Simulation summary

crystal  symmetry  method  vibrational free energy (50 K) [meV/atom]  vibrational free energy (100 K) [meV/atom]  vibrational free energy (200 K) [meV/atom]  vibrational free energy (298 K) [meV/atom]  vibrational free energy (600 K) [meV/atom]  vibrational free energy (1000 K) [meV/atom]
monoclinic Co2LiO4  P2/m, no. 10  r2SCAN+U  80  80  75  64  -2  -144
hexagonal CuDy3GeS7  P63, no. 173  r2SCAN  37  34  17  -11  -136  -360
rhombohedral Y5N  R-3m, no. 166  r2SCAN  29  25  4  -27  -168  -413
tetragonal Pd2Y2O5  P42/m, no. 84  r2SCAN  61  59  49  32  -59  -236
α-TiNI  Pmmn  r2SCAN+rVV10  53  49  34  10  -102  -306
Ca12Be17O29  F-43m  r2SCAN  89  89  84  73  7  -131
tetragonal CdKSb  P4/nmm, no. 129  r2SCAN+rVV10  16  9  -22  -64  -239  -531
monoclinic CrSbSe4  C2/m, no. 12  r2SCAN+rVV10  28  24  4  -28  -168  -413
orthorhombic FeCaOSe  Pnma, no. 62  r2SCAN  42  39  23  -3  -122  -338
MgMnO2  R-3m  r2SCAN+U  61  60  53  38  -45  -212
tetragonal ZnMg6CaO8  P4/mmm, no. 123  r2SCAN  66  65  59  46  -32  -190
NaSr3SbO6  R-3c  r2SCAN  55  53  42  22  -77  -264
tetragonal CaHI (calcium hydride iodide)  P4/nmm, no. 129  r2SCAN+rVV10  70  66  49  23  -90  -292
cubic Ir2La  Fd-3m, no. 227  r2SCAN  19  12  -16  -55  -221  -501
BaBi6O4(PO4)4  P-1  r2SCAN  73  71  58  38  -57  -236
La3AlVSe7  P63  r2SCAN+rVV10  27  22  0.0  -33  -178  -431